Simulation summary

a-InGaZnO₄ model prepared by cooling at 3 K/ps, In atom (bonded to 5 O; 3.34 Å from the defect) at interstitial H (charge -1; as H on metal; nearest metals Ga at 1.7 Å, Zn at 1.8 Å, Ga at 2.5 Å, In at 2.9 Å and In at 3.2 Å) by r2SCAN meta-GGA (remark: not checked against measurements; a learned potential made the glass; usually not the lowest form at this charge; without the cell's charged background, about 0.2 eV higher per unit of positive charge; with the core hole its sign may differ) -> initial-state In 1s core-level shift (CLS) from the mean In binding energy in the defect-free film 0.00 eV, ΔEB(In 1s, initial state) with respect to the same site in the defect-free cell -0.04 eV